Computed values

TASK on r2SCAN geometries predicts that Ge (Fd-3m) doped with 0.781 at.% substitutional Tl (3.4×10²⁰ cm⁻³) (periodic dopants in charge state q = 0, undoped lattice parameters from r2SCAN, w/o SOC, CB edge taken as E$_c$(L)) (remark: not checked against measurements) has an energy of the conduction valley at Γ relative to the band edge (undoped host) of -0.077 eV, a change on doping in the energy of the conduction valley at Γ relative to the band edge of -0.001 eV, an energy of the conduction valley at 0.81 of the way from Γ to X relative to the band edge (undoped host) of 0.439 eV and a change on doping in the energy of the conduction valley at 0.81 of the way from Γ to X relative to the band edge of -0.001 eV.
DFT-r2SCAN predicts that Ge (Fd-3m) doped with 0.463 at.% substitutional Sn (2.0×10²⁰ cm⁻³) (periodic dopants in charge state q = 0, undoped lattice parameters from r2SCAN, w/o SOC, CB edge taken as E$_c$(L)) (remark: not checked against measurements) has an energy of the conduction valley at Γ relative to the band edge (undoped host) of -0.062 eV, a change on doping in the energy of the conduction valley at Γ relative to the band edge of 0.002 eV, an energy of the conduction valley at 0.81 of the way from Γ to X relative to the band edge (undoped host) of 0.346 eV and a change on doping in the energy of the conduction valley at 0.81 of the way from Γ to X relative to the band edge of -0.006 eV.
HSE06 on r2SCAN geometries predicts that Ge (Fd-3m) doped with 1.85 at.% substitutional As (8.1×10²⁰ cm⁻³) (periodic dopants in charge state q = 0, undoped lattice parameters from r2SCAN, w/o SOC, CB edge taken as E$_c$(L)) (remark: not checked against measurements) has an energy of the conduction valley at Γ relative to the band edge (undoped host) of -0.035 eV, an energy of the conduction valley at 0.81 of the way from Γ to X relative to the band edge (undoped host) of 0.318 eV and a change on doping in the energy of the conduction valley at 0.81 of the way from Γ to X relative to the band edge of 0.102 eV.
TASK on r2SCAN geometries predicts that Ge (Fd-3m) with In on 3.12% of the Ge sites (1.4×10²¹ cm⁻³) (periodic array of neutral dopants, at the undoped r2SCAN lattice, no spin-orbit coupling, conduction band edge taken at L) (remark: not checked against measurements) has an energy of the conduction valley at Γ relative to the band edge (undoped host) of -0.077 eV, a change on doping in the energy of the conduction valley at Γ relative to the band edge of 0.017 eV, an energy of the conduction valley at 0.81 of the way from Γ to X relative to the band edge (undoped host) of 0.439 eV and a change on doping in the energy of the conduction valley at 0.81 of the way from Γ to X relative to the band edge of -0.029 eV.
HSE06 on r2SCAN geometries predicts that Ge (Fd-3m) with In on 1.56% of the Ge sites (6.8×10²⁰ cm⁻³) (periodic array of neutral dopants, at the undoped r2SCAN lattice, no spin-orbit coupling, conduction band edge taken at L) (remark: not checked against measurements) has an energy of the conduction valley at Γ relative to the band edge (undoped host) of -0.042 eV, a change on doping in the energy of the conduction valley at Γ relative to the band edge of 0.010 eV, an energy of the conduction valley at 0.81 of the way from Γ to X relative to the band edge (undoped host) of 0.322 eV and a change on doping in the energy of the conduction valley at 0.81 of the way from Γ to X relative to the band edge of -0.009 eV.